First-principles data

According to LDA, orthorhombic Y<sub>2</sub>Ge<sub>3</sub> (Immm) (remark: doubtful: it includes the strain energy of another functional's geometry) has a formation enthalpy of -0.83 eV/atom.
At the DD-RSH-CAM level, monoclinic Ag<sub>8</sub>Cu<sub>8</sub>Ti<sub>4</sub>SeS<sub>15</sub> (Cm) shows a computed largest energy gap near the Fermi level of 2.958 eV and a computed HOMO-LUMO gap of 2.958 eV.
At the MS-B86bl level, monoclinic Sr<sub>2</sub>Ag<sub>2</sub>In (0 1 0) (C2/c) (12.2 Å thick film) shows an electronic DOS in a window of about ±0.2 eV centered on the Fermi energy of 0.715 states/eV per atom.
According to r2SCAN, vanadium-site Sr in cubic VPd<sub>3</sub> (Pm-3m) (1 out of 8) has an electronic DOS in a window of about ±0.4 eV centered on the Fermi energy of 0.848 states/eV per atom, a spin polarization near the Fermi level of 51.60 %, a net spin magnetic moment per cell of 9.953 μ_B and a maximum local spin moment of 1.752 μ_B.